Calculated properties

Calculations on the removal of one surface atom as GeO(g) on Ge(111), with one Cl on each top Ge atom, after adsorbing 21.7 O per nm² (1.25 nm² cell) with RPBE//r2SCAN+rVV10 (remark: not checked against measurements; a rebuilt layer, which a real surface needn't reach; an upper bound) yield a minimum removal energy over the sites sampled, any ligands coming from the surface of 5.73 eV.
With rev-vdW-DF2//r2SCAN+rVV10, we obtain for the removal of one surface atom as GaF(g) on clean GaAs(110) surface after uptake of 3.0 F atoms/nm² (1.35 nm² surface cell) (remark: not checked against measurements; a rebuilt layer, which a real surface needn't reach; an upper bound) a minimum removal energy over the sites sampled, any ligands coming from the surface of 1.92 eV.
Calculations on the removal of one surface atom as CBr4(g) on H-terminated 4H-SiC(000-1) (one H per top C) with 12.2 H per nm² replaced by Br (0.98 nm² surface cell) with RPBE//r2SCAN+rVV10 (remark: not checked against measurements; a rebuilt layer, which a real surface needn't reach; an upper bound; on the hexagonally stacked one of this polytype's two terraces) yield a minimum removal energy over the sites sampled, any ligands coming from the surface of -0.28 eV.
With HSE06//r2SCAN+rVV10, we obtain for the removal of one surface atom as SiCl2(g) on Si(111)-(2×2) with adatoms and rest atoms and 3.9 HCl nm⁻² adsorbed on the initially clean surface (1.53 nm² surface cell) (remark: not checked against measurements; a rebuilt layer, which a real surface needn't reach; an upper bound) a minimum removal energy over the sites sampled, any ligands coming from the surface of 4.49 eV.